Computed values

Compound; Symmetry; System; Method; Remark; Result
cubic SrCu4In; F-43m, cubic; in the CaCu4In lattice; DFT-r2SCAN; -; "EPC constant λ 0.292; electron mean free path at 300 K 9.091 nm"
monoclinic ordered Mo0.25W0.75; P2/m, monoclinic; in the TiW3 lattice; DFT-r2SCAN; -; "EPC constant λ 0.290; electron mean free path at 300 K 17.01 nm"
orthorhombic OsIr3; Cmmm, orthorhombic; -; DFT-PBEsol; -; "EPC constant λ 0.460; electron mean free path at 300 K 7.323 nm"
cubic TaZn3; Pm-3m, cubic; -; DFT-r2SCAN; -; "EPC constant λ 0.199; electron mean free path at 300 K 14.32 nm"
orthorhombic BaAgSn; Imm2, orthorhombic; -; DFT-r2SCAN; doubtful; "EPC constant λ 0.221; electron mean free path at 300 K 19.46 nm"
orthorhombic ordered Mg3In0.5Al0.5; Amm2, orthorhombic; -; DFT-r2SCAN; -; "EPC constant λ 0.414; electron mean free path at 300 K 12.79 nm"
orthorhombic TiMoN2; Amm2, orthorhombic; -; DFT-r2SCAN; doubtful; "EPC constant λ 0.125; electron mean free path at 300 K 12.55 nm"
orthorhombic LaCu2Pt3; Cmmm, orthorhombic; -; DFT-r2SCAN; -; "EPC constant λ 0.331; electron mean free path at 300 K 9.653 nm"
orthorhombic ordered W0.5Mo0.5Rh; Cmmm, orthorhombic; -; DFT-r2SCAN; -; "EPC constant λ 0.356; electron mean free path at 300 K 12.66 nm"
W2TaMo3; P2/m; -; DFT-r2SCAN; -; "EPC constant λ 0.241; electron mean free path at 300 K 20.20 nm"
monoclinic Ti4CN3; P2/m, monoclinic; -; DFT-r2SCAN; -; "EPC constant λ 0.629; electron mean free path at 300 K 4.789 nm"
cubic Li2PtGa; F-43m, cubic; -; DFT-PBEsol; -; "EPC constant λ 0.408; electron mean free path at 300 K 10.83 nm"
cubic CdPdNiIn; F-43m, cubic; -; DFT-r2SCAN; -; "EPC constant λ 0.360; electron mean free path at 300 K 12.67 nm"
Ta5W; Cmmm; -; DFT-r2SCAN; -; "EPC constant λ 0.774; electron mean free path at 300 K 4.165 nm"
monoclinic Y4GaPS2; P2/m, monoclinic; -; DFT-r2SCAN; -; "EPC constant λ 0.169; electron mean free path at 300 K 13.94 nm"
monoclinic TiAl5; Cm, monoclinic; -; DFT-PBEsol; -; "EPC constant λ 0.385; electron mean free path at 300 K 8.962 nm"
cubic La3AlO; Pm-3m, cubic; shear strain of +1.12% between the [110] and [001] directions; DFT-r2SCAN; -; "EPC constant λ 0.300; electron mean free path at 300 K 8.337 nm"
orthorhombic ZrNbCN; Pmma, orthorhombic; -; DFT-r2SCAN; -; "EPC constant λ 0.313; electron mean free path at 300 K 10.31 nm"
orthorhombic TaV3CN; Imm2, orthorhombic; in the TaMo3CN lattice; DFT-PBEsol; doubtful; "EPC constant λ 0.912; electron mean free path at 300 K 1.063 nm"
monoclinic TaMo3; P2/m, monoclinic; -; DFT-r2SCAN; -; "EPC constant λ 0.218; electron mean free path at 300 K 21.95 nm"
orthorhombic Pt2NiGe; Fmmm, orthorhombic; -; DFT-r2SCAN; doubtful; "EPC constant λ 0.118; electron mean free path at 300 K 11.17 nm"
Mo5W3; Cmmm; -; DFT-PBEsol; -; "EPC constant λ 0.365; electron mean free path at 300 K 13.48 nm"
monoclinic La2PdSn3; Cm, monoclinic; -; DFT-PBEsol; doubtful; "EPC constant λ 0.534; electron mean free path at 300 K 2.539 nm"
orthorhombic SrRhNi; Imma, orthorhombic; in the CaRhNi lattice; DFT-PBEsol; -; "EPC constant λ 0.233; electron mean free path at 300 K 7.847 nm"
V2CGe; P63/mmc; +1.12% shear strain between [1-100] and [11-20]; DFT-PBEsol; -; "EPC constant λ 0.439; electron mean free path at 300 K 4.925 nm"
orthorhombic YLaSi2; Pmc21, orthorhombic; in the CaLaSi2 lattice; DFT-PBEsol; -; "EPC constant λ 0.343; electron mean free path at 300 K 4.258 nm"
monoclinic Ti2Zr4N3; Cm, monoclinic; in the Ti2Nb4N3 lattice; DFT-PBEsol; -; "EPC constant λ 0.594; electron mean free path at 300 K 2.086 nm"
trigonal barium disilicide; P-3m1, trigonal; -0.75% (11-20) biaxial strain; DFT-r2SCAN; -; "EPC constant λ 0.353; electron mean free path at 300 K 9.117 nm"
orthorhombic Pt2CuZn; Pmm2, orthorhombic; -; DFT-r2SCAN; -; "EPC constant λ 0.186; electron mean free path at 300 K 18.84 nm"
monoclinic RhAl3; C2/c, monoclinic; -; DFT-r2SCAN; -; "EPC constant λ 0.469; electron mean free path at 300 K 6.571 nm"
cubic ZnCd2; Fm-3m, cubic; in the ZnSn2 lattice; DFT-PBEsol; doubtful: two programs disagree under PBEsol; EPC constant λ 0.787
cubic YPd4Ag; F-43m, cubic; -; DFT-r2SCAN; -; "EPC constant λ 0.470; electron mean free path at 300 K 4.505 nm"